## CuAu-I ordered InGaAs2 (P-4m2), Ga on As's site, net spin 0 μB at charge 0 and 1 μB at charge -1
r2SCAN meta-GGA results
remark: one charge would lose its carrier to a band
mass-weighted displacement ΔQ between charge states 0 and -1: 3.93 amu^½ Å
largest single-atom relaxation between charge states 0 and -1: 0.14 Å

## Mg and W co-doped wurtzite AlN (6.25% and 2.08% of cation sites, respectively), fully relaxed, single Al44Mg3WN48 SQS
DFT (PBEsol) results
v_L along c at constant D: 9.95 km s⁻¹

## Si3Ge in the P-4m2 structure with 0.694% substitution of Si by Bi (2.5×10²⁰ cm⁻³), ordered alloy, periodic array of neutral dopants, site beside 2 Si and 2 Ge, at the undoped r2SCAN lattice, site symmetry mm2, no spin-orbit coupling
TASK on r2SCAN geometries results
remark: not checked against measurements; another form is close in energy, and other methods may prefer it; the sampled k-points may miss some valleys
Fermi level relative to the conduction band minimum: 0.292 eV

## hydrogen interstitial (H_i) in low-density amorphous InGaZnO4, density 4.75 g/cc, Fermi level at the conduction band edge, relative to ½H2
DD-PBE0 results
remark: a learned potential made the glass; the activation energy is too high, to judge by measurements
spread (σ) between samples of the lowest formation energy plus long-range migration barrier, charge +1: 0.10 eV

## otherwise H-terminated Si(001)-(2×1), reaction Si3H8(g) → Si3H7* + H* (dissociative adsorption) at the two atoms of one dimer (bare Si and bare Si), cell area 2.36 nm²
transition-state theory on rev-vdW-DF2//r2SCAN+rVV10 results
remark: r2SCAN+rVV10 missed its lab check on barriers
common logarithm of the rate coefficient in s⁻¹ for reaction from the adsorbed state at T = 800 °C: 11.6
common logarithm of the rate coefficient in s⁻¹ for reaction from the adsorbed state at T = 1000 °C: 11.7

## amorphous InGaZnO_x (In/Ga/Zn molar ratio 1/3/2), O atom (bonded to 2 Ga and 1 Zn; to 3 Ga without the defect; 1.59 Å from the defect) at an O vacancy holding one H (charge +1; as H on metal; the missing O was bonded to 2 Ga and 1 Zn; nearest metals Ga at 1.7 Å, Zn at 1.9 Å, Ga at 2.1 Å, Ga at 2.9 Å and In at 3.5 Å)
r2SCAN meta-GGA results
remark: such values missed their lab check; a learned potential made the glass
¹⁷O C_Q: 5.06 MHz
asymmetry parameter η of the electric field gradient tensor: 0.47

## Al/Ta co-substituted rutile TiO2 (1 Al and 1 Ta per 8 f.u., each replacing one Ti), most stable configuration found, (001)-oriented film, 0% in-plane biaxial strain, Cm symmetry, axes of the ideal rutile cell, a ≤ b
DFT-LDA results
remark: not checked against measurements; the cell is polar, so this may be a frozen ferroelectric's response; undoped rutile TiO2 comes out much too soft; includes local shifts around the defects
P_ion (formal charges): 6.7 μC/cm2

## AlH2 on the mixed aluminum/nickel-terminated NiAl (110) surface
rev-vdW-DF2 results
q_Bader(ads): 0.55 e
ΔΦ_ads at an area of 0.94 nm² per adsorbate: -0.01 eV
highest harmonic wavenumber of the adsorbate: 1889 cm⁻¹